First-principles data

* second transition state in the aqueous cleavage of the Si-C bond of Si(OH)2F-CH2SiH3 (a cluster model of SiC or SiCO) by HF with H3O⁺, 3 further explicit waters, etchant at 1 mol/L, its parts already together, associative path; at this point: Si-C breaks and H transfer: ωB97M-V/SMD//B3LYP-D4 Si–C(leaving group) Wiberg bond index 0.49, IAO partial charge of the central Si 1.91 e, intrinsic atomic orbital (IAO) charge of the departing carbon -1.09 e